First-principles data

At the DFT (r2SCAN) level, AgSb2Y [P4/nmm, #129] shows a highest phonon energy ħω_max of 20 meV. According to DFT (r2SCAN), HfRuIrIn [F-43m] has a highest phonon energy ħω_max of 28 meV. At the DFT (r2SCAN) level, B2Rh5Sc2Si [P4/mbm, #127] shows a highest phonon energy ħω_max of 80 meV. According to DFT (r2SCAN), AsCu3Se4 [P-43m, #215] has a highest phonon energy ħω_max of 27 meV. According to DFT (r2SCAN), Sc5Zn4Zr [P4/mmm, #123] has a highest phonon energy ħω_max of 31 meV. At the DFT (r2SCAN) level, Cu6GaZn [P-6m2, #187] shows a highest phonon energy ħω_max of 31 meV. According to DFT (r2SCAN), Y2MgCu2 [P4/mbm] has a highest phonon energy ħω_max of 27 meV. At the PBEsol with spin–orbit coupling level, GaIr4MgSc2 [P4/mmm, #123] shows a highest phonon energy ħω_max of 45 meV. At the DFT (r2SCAN) level, Cu2ScSi2 [I4/mmm, #139] shows a highest phonon energy ħω_max of 64 meV. At the PBEsol with spin–orbit coupling level, CuIr3 [R-3m, #166] shows a highest phonon energy ħω_max of 31 meV. According to DFT (r2SCAN), AlCr3Nb2 [R-3m, #166] has a highest phonon energy ħω_max of 61 meV. At the DFT (r2SCAN) level, Ca5Cu2Ga [I4/mcm, #140] shows a highest phonon energy ħω_max of 25 meV.